DFT results

| formula | symmetry | system | theory | energy difference ΔE with respect to the Cm arrangement having 42% dissimilar-atom pairs [meV/atom] |
|---|---|---|---|---|
| monoclinic Ga₂AlB₂As₅ | Cm | - | DFT-PBEsol | -4.878 |
| monoclinic ordered Si₀.₇₅Ge₀.₂₅C | Cm | Cm atomic arrangement with 33% mixed pairs | DFT-HSE06 | -0.859 |
| monoclinic ordered Mg₀.₂₅Zn₀.₇₅Se | Cm | Cm atomic arrangement with 46% mixed pairs | DFT-HSE06 | -1.089 |
| triclinic W₂MoSe₃STe₂ | P1 | P1 atomic arrangement with 38% mixed pairs | rev-vdW-DF2 | -4.061 |
| monoclinic Be₂ZnCd₂SSe₄ | Cm | Cm atomic arrangement with 67% mixed pairs | DFT-r2SCAN | -5.482 |